With r2SCAN, we obtain for Rh interstitial in a-ZrO₂ (charge state +1, ground-state site in each structural model, averaged over models) (remark: this method missed its lab check; a learned potential made the glass) a distance from Rh to its nearest atom of 2.03 Å.